First-principles data

Calculations on an O atom (bonded to 1 Si at 1.62 Å and 1 Hf at 2.02 Å with an angle of 149°; 2.5 Å from the defect's centre; 1.3 Å into the amorphous SiO2 from the interface) at an O vacancy with added 2 H (charge +2; 0.9 Å into the monoclinic HfO2 from the interface) in a stack of amorphous SiO2 with a monoclinic HfO2(001) overlayer with HSE06 ΔSCF (remark: atoms' shifts narrowly missed their lab check; one small model of the interface) yield a core-level O 1s binding-energy shift (relative to the same atom without the defect) of 0.75 eV.
Calculations on an O atom (bonded to 3 Hf at 2.01 to 2.21 Å; 2.9 Å from the defect's centre; 2.9 Å into the amorphous HfO2 from the SiO2/HfO2 interface nearest the channel's upper face) at an O vacancy (charge 0; 3.5 Å into the amorphous HfO2 from the SiO2/HfO2 interface nearest the channel's upper face) in a stack of HfO2/SiO2 bilayer on (110) silicon with HSE06 ΔSCF (remark: atoms' shifts narrowly missed their lab check; one small model of the interface; includes this model's interface dipole; not converged with the cell's size) yield a core-level O 1s binding-energy shift (relative to the mean line inside the amorphous SiO2 on the channel's upper face without the defect) of -1.86 eV.
Calculations on an O atom (neighbours Ga at 1.83 Å (which has 4 O), Zn at 2.04 Å (4 O), Zn at 2.08 Å (4 O), Zn at 2.23 Å (5 O); 3.88 Å from the defect) at an O vacancy (charge +2; the missing O was bonded to 4 Zn; nearest metals Zn at 1.6 Å, Zn at 1.9 Å, Zn at 2.2 Å, Zn at 2.5 Å and Zn at 3.1 Å) in amorphous oxide of Ga and Zn in the atomic ratio 1:5 with LAK ΔSCF on r²SCAN geometries (remark: not checked against measurements; a learned potential made the glass; includes a lasting rearrangement of the glass; without the cell's charged background, about 0.2 eV higher per unit of positive charge) yield a core-level O 1s binding-energy shift (relative to its element's mean in the defect-free film) of -0.11 eV.
Calculations on Ba on Hf's site next to interstitial Li in monoclinic HfO2 (space group P21/c) (charge -1, atom: O with 1 Li at 1.89 Å, 2 Hf at 1.95 to 2.06 Å and 1 Ba at 2.40 Å, 1.9 Å from the defect) with r²SCAN ΔSCF (remark: such values missed their lab check) yield a core-level O 1s binding-energy shift (relative to the same site in the perfect crystal) of -0.48 eV, a core-level O 1s binding-energy shift (relative to the mean over O's sites in the perfect crystal) of -0.73 eV, an initial-state part of the O 1s shift (relative to the same site in the perfect crystal) of -0.58 eV and a final-state (screening) part of the O 1s shift (relative to the same site in the perfect crystal) of 0.10 eV.
With r²SCAN ΔSCF, we obtain for an O atom (of a hydroxyl; neighbours Ga at 1.90 Å (which has 4 O), Zn at 2.00 Å (5 O); H at 1.000 Å; 1.0 Å from the defect) at interstitial H (charge +1; as a hydroxyl; nearest metals Ga at 2.2 Å, Ga at 2.4 Å, Zn at 2.5 Å, In at 3.0 Å and In at 3.0 Å) in amorphous InGaZnO_x (In/Ga/Zn molar ratio 3/2/1) (remark: a learned potential made the glass; without the cell's charged background, about 0.2 eV higher per unit of positive charge) a core-level O 1s binding-energy shift (relative to its element's mean in the defect-free film) of 1.43 eV.
Calculations on an O atom (bonded to 1 Ge at 1.77 Å and 2 Hf at 2.24 to 2.40 Å; 3.7 Å from the defect's centre; 0.8 Å into the amorphous HfO2 from the interface) at a Ge dangling bond (backed by three Ge) with added F (charge 0; at the interface) in a stack of HfO2/Ge(001) with PBEsol ΔSCF on HSE06 geometries (remark: atoms' shifts narrowly missed their lab check; one small model of the interface) yield a core-level O 1s binding-energy shift (relative to the mean line inside the amorphous HfO2 without the defect) of 0.59 eV, an initial-state part of the O 1s shift (relative to the mean line inside the amorphous HfO2 without the defect) of 1.03 eV and a final-state (screening) part of the O 1s shift (relative to the mean line inside the amorphous HfO2 without the defect) of -0.44 eV.
Calculations on an O atom (bonded to C, and to Al of the surface; O-C 1.19 Å, O-surface Al 1.97 Å) of intact adsorbed CoCp(CO)2 on clean (10-10)-oriented AlN surface (areal coverage of 1.08 per square nanometer) with r²SCAN ΔSCF on r²SCAN+rVV10 geometries (remark: not checked against measurements) yield a core-level O 1s binding-energy shift (relative to O bonded to C in gaseous CoCp(CO)2) of -0.48 eV, an initial-state part of the O 1s shift (relative to O bonded to C in gaseous CoCp(CO)2) of 0.93 eV and a final-state (screening) part of the O 1s shift (relative to O bonded to C in gaseous CoCp(CO)2) of -1.41 eV.
With r²SCAN ΔSCF on HSE06 geometries, we obtain for an O atom (bonded to 3 Al at 1.81 to 1.88 Å; 5.4 Å from the defect's centre; 3.2 Å into the amorphous Al2O3 from the interface at the Ga face (0001) of GaN) at an O vacancy (charge 0; 1.1 Å into the amorphous Al2O3 from the interface at the Ga face (0001) of GaN) in a stack of Al2O3 on GaN(0001) (remark: atoms' shifts narrowly missed their lab check; one small model of the interface; the glass has partly ordered; not converged with the cell's size) a core-level O 1s binding-energy shift (relative to the same atom without the defect) of -0.13 eV.
Calculations on an O atom (neighbours Ga at 1.79 Å (which has 4 O), Ga at 1.92 Å (4 O), In at 2.10 Å (6 O); 3.71 Å from the defect) at an O vacancy holding one H (charge -1; as H on metal; the missing O was bonded to 1 In and 2 Ga; nearest metals Ga at 1.9 Å, Ga at 1.9 Å, Zn at 3.0 Å, Ga at 3.1 Å and Ga at 3.2 Å) in amorphous InGaZnO_x (In/Ga/Zn molar ratio 1/2/1) with r²SCAN ΔSCF (remark: not checked against measurements; a learned potential made the glass; it may ionize in a larger cell; metals trap two of the electrons, and in HSE06 such forms are almost never as stable as charge +1; includes a lasting rearrangement of the glass; without the cell's charged background, about 0.2 eV higher per unit of positive charge) yield a core-level O 1s binding-energy shift (relative to its element's mean in the defect-free film) of -0.45 eV.